Calculated properties

1. cubic LiBiSe2 in Fd-3m, No. 227: hybrid DFT (HSE06) calculated Eg (direct) 2.25 eV
2. monoclinic GeMoO4 in C2/m, No. 12: hybrid DFT (HSE06) calculated Eg (direct) 1.71 eV
3. Mg3Ga3N5 in R3m: hybrid DFT (HSE06) calculated Eg (direct) 2.30 eV, calculated Eg^SOC 2.29 eV, density 4.52 g/cc, E_compound − E_competing phases 58 meV per atom
4. hexagonal CsSiAsTe in P63mc, No. 186: hybrid DFT (HSE06) calculated Eg (direct) 2.36 eV
5. hexagonal PtGa2V2Te7 in P63/mmc, No. 194: hybrid DFT (HSE06) calculated Eg (direct) 0.78 eV
6. orthorhombic NaNiF5 in P212121, No. 19: hybrid DFT (HSE06) calculated Eg (direct) 3.42 eV
7. Cu2TiSe3 in Pmmn: hybrid DFT (HSE06) calculated Eg (direct) 1.75 eV
8. sphene (calcium titanium silicate) in C2/c, No. 15: HSE06+D3 calculated Eg (direct) 4.90 eV, density 3.63 g/cc, E_compound − E_competing phases -31 meV per atom [expt.: density 3480 kg/m³ (titanite)]
9. SrCu2Sn2Te4 in Cm: hybrid DFT (HSE06) calculated Eg (direct) 0.62 eV
10. Rb2CuPd2S4 in Fmmm: hybrid DFT (HSE06) calculated Eg (direct) 1.55 eV
11. tetragonal KYTe4 in P4/nbm, No. 125: hybrid DFT (HSE06) calculated Eg (direct) 1.61 eV
12. Bi2BeO4 in Fddd: r2SCANh calculated Eg (direct) 2.74 eV, calculated Eg^SOC 2.38 eV, density 8.65 g/cc, E_compound − E_competing phases 141 meV per atom